First-principles data

According to r2SCAN+rVV10, the band of the C-H stretch of CH bonded to two C and Hf (8 modes per cell) at the reacting site after the step O-H* + Hf(MeCp)2Me(OMe) → O-Hf(MeCp)2Me* + MeOH on α-cristobalite SiO2(101) with 4.9 single silanols per nm² (1.6 nm² cell) (remark: the product may have lower forms) has a d_avg of the bonds involved in the stretching mode of 1.081 Å and a Cartesian force constant of the bonded pair projected onto the bond axis of 33.6 eV/Å².